{"compound": "SrPd2Ga2", "space_group": "#129", "method": "r2SCAN meta-GGA", "minimum Pd–Ga interatomic distance [Å]": 2.53, "minimum Sr–Pd interatomic distance [Å]": 3.32}